Calculated properties

When neutral interstitial N in Sc₄AuSeS₂ (space group P2/m, monoclinic) (calculated in a cell of 32 atoms) is calculated with r²SCAN+SOC, the density of states N(E) averaged over approximately E_F ± 0.4 eV is 0.507 states/eV per atom.
When VFeCoGa (space group F4̄3m, cubic) is calculated with DFT-PBEsol, the density of states N(E) averaged over approximately E_F ± 0.4 eV is 0.861 states/eV per atom, the DOS spin polarization near E_F is 43.95 % and the highest spin magnetic moment among all atomic sites is 0.564 Bohr magnetons.
When a neutral vacancy on the Zn sublattice in SnZnGe₂O₆ (space group R3, rhombohedral) (calculated in a cell of 40 atoms) is calculated with MS-B86bl, the density of states N(E) averaged over approximately E_F ± 0.4 eV is 0.101 states/eV per atom.
We ran AM05 on neutral antisite Ti on the Al sublattice in Ti₂Al (space group P6̄2m, hexagonal) (calculated in a cell of 36 atoms) and found that its density of states N(E) averaged over approximately E_F ± 0.4 eV is 0.870 states/eV per atom.
We ran MS-B86bl on a neutral Pt interstitial in BaPt₄Pd₈ (space group C2/m, monoclinic) (calculated in a cell of 26 atoms) and found that its density of states N(E) averaged over approximately E_F ± 0.4 eV is 1.101 states/eV per atom.
When As substituting for Al (site 3 of 3) in WAl5 (space group P6322) (10% As) is calculated with DFT-PBEsol, the density of states N(E) averaged over approximately E_F ± 0.4 eV is 0.310 states/eV per atom.
We ran DFT-r2SCAN on Hf₅ZrAl₂C₂ (space group Amm2, orthorhombic) and found that its density of states N(E) averaged over approximately E_F ± 0.4 eV is 0.524 states/eV per atom and its energy relative to the composition-weighted average of Zr₃AlC and Hf₃AlC in their Cmcm forms is 0.105 meV atom⁻¹.
We ran MS-PBEl on Ag replacing Ir in YIrAl₄Si₂ (space group P4/mmm, tetragonal) (1 in every 4 substituted) and found that its density of states N(E) averaged over approximately E_F ± 0.4 eV is 0.322 states/eV per atom.
When YSc₆N₇ (space group Immm, orthorhombic) is calculated with DFT-PBEsol, the density of states N(E) averaged over approximately E_F ± 0.4 eV is 0.044 states/eV per atom, the Voigt–Reuss–Hill shear modulus is 156.7 GPa, the Young's modulus E in the Hill approximation is 374.6 GPa and the ν_VRH is 0.195.
We ran DFT-PBEsol on a neutral vacancy on the Nb sublattice in Ti₂NbSn (space group P4/mmm, tetragonal) (calculated in a cell of 32 atoms) and found that its density of states N(E) averaged over approximately E_F ± 0.4 eV is 0.861 states/eV per atom.
When a neutral vacancy on the Au sublattice (next to 10 Au and 2 Pt) in PtAu₇ (space group Fm3̄m, cubic) (calculated in a cell of 32 atoms) is calculated with r²SCAN+SOC, the density of states N(E) averaged over approximately E_F ± 0.4 eV is 0.306 states/eV per atom.
When La₂MnAuN (space group P4/mmm, tetragonal) is calculated with optB88-vdW, the density of states N(E) averaged over approximately E_F ± 0.4 eV is 1.008 states/eV per atom, the DOS spin polarization near E_F is -23.00 % and the highest spin magnetic moment among all atomic sites is 2.848 Bohr magnetons.
We ran DFT-PBEsol on a neutral vacancy on the Ag sublattice (next to 6 Ag and 6 Al) in Ag₅Al₇ (space group P2/m, monoclinic) (calculated in a cell of 24 atoms) and found that its density of states N(E) averaged over approximately E_F ± 0.4 eV is 0.359 states/eV per atom.
When MgCoZn₁₂ (space group C2/m, monoclinic) is calculated with OFR2, the density of states N(E) averaged over approximately E_F ± 0.4 eV is 0.280 states/eV per atom.
When neutral antisite Sb on the Pd sublattice in MgPt₄PdSb (space group P4/mmm, tetragonal) (calculated in a cell of 28 atoms) is calculated with MS-PBEl, the density of states N(E) averaged over approximately E_F ± 0.4 eV is 0.329 states/eV per atom.
We ran optB88-vdW on substitutional Na in molybdenum (space group Im3̄m, cubic) (1 in every 32 substituted) (remark: doubtful) and found that its density of states N(E) averaged over approximately E_F ± 0.4 eV is 0.621 states/eV per atom.